Na3OCl [Pm-3m], gap: HSE06
functional: the Bethe-Salpeter equation (on r2SCAN's bands, from HSE06's gap)
E_opt (lowest bright exciton, band gap from HSE06): 2.87 eV

Ba2MgMoN4 [P3121], gap: HSE06
functional: the Bethe-Salpeter equation (on r2SCAN's bands, from HSE06's gap)
E_opt (lowest bright exciton, band gap from HSE06): 2.88 eV

LiGeBr3 [R3c], gap: HSE06
functional: the Bethe-Salpeter equation (on r2SCAN's bands, from HSE06's gap)
E_opt (lowest bright exciton, band gap from HSE06): 3.31 eV

LiAlH4 [I41/a], gap: HSE06
functional: the Bethe-Salpeter equation (on r2SCAN's bands, from HSE06's gap)
E_opt (lowest bright exciton, band gap from HSE06): 4.81 eV

NaSH [R3m], gap: HSE06
functional: the Bethe-Salpeter equation (on r2SCAN's bands, from HSE06's gap)
E_opt (lowest bright exciton, band gap from HSE06): 3.93 eV

NaBeN [P-6m2], gap: HSE06
functional: the Bethe-Salpeter equation (on r2SCAN's bands, from HSE06's gap)
E_opt (lowest bright exciton, band gap from HSE06): 1.99 eV

CaHF [P4/nmm], gap: HSE06
functional: the Bethe-Salpeter equation (on r2SCAN's bands, from HSE06's gap)
E_opt (lowest bright exciton, band gap from HSE06): 3.64 eV

α-BiB3O6 [C2], gap: HSE06
functional: the Bethe-Salpeter equation (on r2SCAN's bands, from HSE06's gap)
E_opt (lowest bright exciton, band gap from HSE06): 4.78 eV

double perovskite LiSr2ReO6 [I4/m], gap: HSE06
functional: the Bethe-Salpeter equation (on r2SCAN's bands, from HSE06's gap)
E_opt (lowest bright exciton, band gap from HSE06): 2.69 eV

tetragonal zircon BiVO4, gap: HSE06
functional: the Bethe-Salpeter equation (on r2SCAN's bands, from HSE06's gap)
E_opt (lowest bright exciton, band gap from HSE06): 3.28 eV